| Crystal | Space group | System | Theory | Remark | Result |
|---|---|---|---|---|---|
| AlGa₃P₂As₂ | Pm | neutral v_Ga (site 1 of 3), 32-atom cell | DFT (LDA) | doubtful: the moment doesn't fit the electron count, so bands are partly filled on this k-mesh | total spin magnetic moment of the cell 1.796 μB; maximum spin magnetic moment on a single atom 0.133 μB |
| SnAu₃Ba₂Sb₄ | C222 | Ca_Ba, 1 in 6 | PET-OMAD-S (machine-learned potential) | - | ΔE_sub 0.78 eV |